At the r2SCAN+rVV10 level, In4As2Se3 in P-6m2 shows a net magnetization of 0.0 μB/atom. According to r2SCAN+rVV10, Ni2InSb3 in P21 has a net magnetization of 0.0 μB/atom. At the r2SCAN+U level, YNiO3 in P21/c shows a net magnetization of 0.2 μB/atom. According to r2SCAN, Ti3Ta2NbMn6Ge5Si in Amm2 (remark: the magnetic order is undecided) has a net magnetization of 0.0 μB/atom.